Computed values

| Formula | System | Functional | Remark | Result |
|---|---|---|---|---|
| single Hf_Ru defect on a site 3.9 Å under the stepped (10-15) surface of Ru | - | rev-vdW-DF2 | - | height of Hf above the clean surface's top atoms -3.82 Å; displacement of Hf from the lattice site 0.07 Å; distance from Hf to the nearest Ru 2.68 Å; Bader charge of Hf 1.43 e; largest displacement of a host atom 0.14 Å |
| one Hf-for-Al substitution 1.1 Å deep in Al3Ta(110) with Al termination | - | rev-vdW-DF2 | - | height of Hf above the clean surface's top atoms -1.18 Å; displacement of Hf from the lattice site 0.12 Å; distance from Hf to the nearest Al 2.81 Å; distance from Hf to the nearest Ta 2.82 Å; Bader charge of Hf 0.75 e; largest displacement of a host atom 0.11 Å |
| one hafnium atom replacing titanium at a lattice site 1.3 Å below the terminating aluminum layer of the gamma-phase TiAl (110) surface | indices of the four-atom cell | rev-vdW-DF2 | - | height of Hf above the clean surface's top atoms -1.20 Å; displacement of Hf from the lattice site 0.11 Å; distance from Hf to the nearest Ti 2.84 Å; distance from Hf to the nearest Al 2.85 Å; Bader charge of Hf 0.40 e; largest displacement of a host atom 0.11 Å |
| substitutional Hf at the Co site 3.0 Å below the Co/Si-terminated CoSi(100) surface | - | rev-vdW-DF2 | - | height of Hf above the clean surface's top atoms -2.59 Å; displacement of Hf from the lattice site 0.49 Å; distance from Hf to the nearest Co 2.50 Å; distance from Hf to the nearest Si 2.56 Å; Bader charge of Hf 1.33 e; largest displacement of a host atom 0.84 Å |
| substitutional Hf at the Ni site 0.2 Å below the Al/Ni-terminated NiAl(110) surface | - | rev-vdW-DF2 | run without spin, though it may be magnetic | height of Hf above the clean surface's top atoms 0.45 Å; displacement of Hf from the lattice site 0.64 Å; distance from Hf to the nearest Al 2.70 Å; distance from Hf to the nearest Ni 2.87 Å; Bader charge of Hf 0.65 e; largest displacement of a host atom 0.22 Å |
| Hf in place of one Nb atom 0.7 Å below the Si-terminated NbSi2(10-12) surface | - | rev-vdW-DF2 | - | height of Hf above the clean surface's top atoms -0.58 Å; displacement of Hf from the lattice site 0.17 Å; distance from Hf to the nearest Si 2.64 Å; Bader charge of Hf 1.25 e; largest displacement of a host atom 0.15 Å |
| substitutional Hf at a site 2.2 Å below the Rh(111) surface | - | rev-vdW-DF2 | - | height of Hf above the clean surface's top atoms -2.06 Å; displacement of Hf from the lattice site 0.09 Å; distance from Hf to the nearest Rh 2.67 Å; Bader charge of Hf 1.60 e; largest displacement of a host atom 0.10 Å |